reaction MoO2(acac)2* → MoO2(acac)* + acac* on Mo(110) precovered with 9.1 NH per nm², 1.75 nm² cell, acac: acetylacetonate; harmonic transition-state theory on optB88-vdW//rev-vdW-DF2 (remark: the same calculation in rev-vdW-DF2 missed its lab check on clean surfaces' barriers; the layer has a lower arrangement that the search missed; the barrier may be too high, as the path starts above the reactants' lowest state; the layer rearranges into a higher form than its reference, and a lower one may exist; any barrier to entering the layer is left out; only an estimate, as no saddle converged; may be too fast, as any rise to the separated fragments isn't counted); log10 of the reactive sticking probability at 300 °C, assuming no blocking by the layer 0.0
CH3CH2I* dissociation to C2H5* and I* on the Ru(0001) surface at a Cp precoverage of 1.9 nm⁻², slab cell with a surface area of 1.59 nm²; harmonic transition-state theory on RPBE//rev-vdW-DF2 (remark: any barrier to entering the layer is left out; further bonds break past the saddle); log10 of the reactive sticking probability at 300 °C, assuming no blocking by the layer -3.5
reaction Rh(EtCp)(chd)* → Rh(chd)* + (EtCp)* on Rh(111) precovered with 7.6 O per nm², 1.57 nm² cell, chd: 1,3-cyclohexadiene; harmonic transition-state theory on optB88-vdW//rev-vdW-DF2 (remark: the same calculation in rev-vdW-DF2 missed its lab check on clean surfaces' barriers; the layer has a lower arrangement that the search missed; counts from the reactant's rearranged layer; the top may be too high, as its layer is in a higher form than the reactant's; the search may have missed a lower arrangement of the layer; any barrier to entering the layer is left out; DFT didn't follow the whole path; may be too fast, as any rise to the separated fragments isn't counted); log10 of the reactive sticking probability at 300 °C, assuming no blocking by the layer -3.5
SiH3N(CH3)2(ads) → N(CH3)2(ads) + SiH3(ads) on Si-terminated MoSi2(112) (tetragonal phase) precovered with 1.8×10¹⁴ C6H6 per cm², slab cell with a surface area of 1.65 nm²; harmonic transition-state theory on optB88-vdW//rev-vdW-DF2 (remark: the same calculation in rev-vdW-DF2 missed its lab check on clean surfaces' barriers; the barrier may be too high, as the path starts above the reactants' lowest state; the surface itself rearranges; any barrier to entering the layer is left out; may be too fast, as any rise to the separated fragments isn't counted); log10 of the reactive sticking probability at 300 °C, assuming no blocking by the layer -8.4
the reaction Ir(CH2CHCH2)3* → Ir(CH2CHCH2)2(CH2CCH2)* + H* on Ir(111) precovered with 3.1 CH2CHCH2 per nm², 1.61 nm² cell; harmonic transition-state theory on r2SCAN+rVV10//rev-vdW-DF2 (remark: the same calculation in rev-vdW-DF2 missed its lab check on clean surfaces' barriers; any barrier to entering the layer is left out; may be too fast, as any rise to the separated fragments isn't counted); log10 of the reactive sticking probability at 300 °C, assuming no blocking by the layer 0.0